First-principles data

[r²SCAN] tantalum palladium selenide (Ta2Pd3Se8) (Pbam), (1 2 0) slab: E_surf = 0.2 J/m2
[r²SCAN] magnesium zirconium nitride (MgZrN2) (I4_1/amd): κ_lat along the a axis at room temperature from the phonon Boltzmann equation in r2SCAN = 13.10 W/mK, BTE-calculated b-direction phonon thermal conductivity κph at room temperature in r2SCAN = 13.10 W/mK, lattice thermal conductivity along [001] at room temperature obtained by solving the BTE with r2SCAN force constants = 10.49 W/mK, mean free path above which phonons carry half of the heat at room temperature (Boltzmann transport, r²SCAN) = 109.1 nm, r2SCAN-BTE orientationally averaged lattice thermal conductivity at room temperature in the isotopically pure limit = 12.49 W/mK, Γ_4ph/Γ_total of heat-carrying phonons at room temperature (r2SCAN, BTE) = 9.6 %
[Meep, on r2SCAN+U with the gap of HSE06] calcite-type VBO3 (R-3c): wire grid polariser extinction ratio (ER) at 248 nm = 1.2 dB, wire grid polariser transmission at 248 nm = 96 %
[r²SCAN] PbSb2O6-type SrSb2O6 (0001): VBM depth below vacuum = 5.0 eV
[r²SCAN] niobium cobalt germanide (Nb4CoGe) (P4/mcc): r2SCAN Fermi-surface spread of the superconducting gap Δk, including any spin-orbit correction = 37 %, clean-limit λL (r2SCAN, SOC-corrected where applicable) = 111 nm, clean-limit coherence length (r2SCAN, with any SOC correction) = 46 nm, λep⟨(ħω)²⟩ in r²SCAN, including any correction for spin–orbit coupling = 244 meV², Allen-Dynes logarithmic average frequency ωln (r2SCAN, any SOC correction included) = 17.9 meV, thermodynamic critical magnetic field at 0 K = 50 mT
[r²SCAN] iron carbide (Fe8C) (I4/mmm), (1 0 1) slab: work function Φ = 4.9 eV
[HSE06, on the structure from r2SCAN+U] barium cobalt aluminum fluoride (Ba2Co2AlF11) (P3_2): optical permittivity ε_opt = 2.28
[r²SCAN] rhodium copper antimonide (Rh3Cu2Sb) (P-3m1): calculated density = 11.02 g cm⁻³, energy above the lowest-energy combination of other phases = 0 meV atom⁻¹, atomization energy per atom = 4.65 eV per atom, DOS(EF) = 0.66 per eV per atom
[r²SCAN] SrAs3 (C2/m): enthalpy of formation = -0.7 eV per atom
[HSE] tin sulfide (SnS2) (Fd-3m): calculated band gap = 2.0 eV [measured: SnS2 (2H, P-3m1): band gap 2.2 eV (indirect)]
[r²SCAN] lithium aluminum telluride (LiAlTe2) (I-42d): lattice thermal conductivity along the most conductive direction at room temperature (BTE, r2SCAN) = 8.63 W/mK
[DFT-LDA] Ga2Hf5N3 (R-3m), compare: mixture: LDA equilibrium volume = 14.00 Å^3/atom, formation energy in the local density approximation = -1.486 eV per atom
[PBE0] bismuth titanium oxide (Bi2TiO5) (Cmc2_1): calculated band gap = 4.6 eV
[HSE] Al4GeO8 (C2/m): calculated minimum direct band gap = 6.01 eV
[HSE06+D3] wurtzite AlN (P6_3mc): enthalpy of formation = -1.6 eV per atom [measured: formation enthalpy -318 kJ/mol (hexagonal, 298.15 K)]
[r²SCAN] intermetallic YNiAl4 (Cmcm): r2SCAN plasma frequency = 4.40 eV, electrical resistivity of a square nanowire 8 nm wide at room temperature (r2SCAN) = 24.0 uOhm cm, Ziman resistivity ρe-ph at T = 77 K (r²SCAN) = 2.15 uOhm cm, τ_Drude (300 K, r2SCAN) = 14.1 fs, phonon-limited TCR at room temperature = 0.384 % per K, ρ_max/ρ_min over crystal directions in r2SCAN = 3.25